1. Br$_{2}$CaH$_{2}$O$_{2}$Pb (space group No. 8), $\mathrm{Cl_{Br}}$ (site 2 of 2), 1 in 8: r²SCAN+rVV10 substitution energy -0.27 eV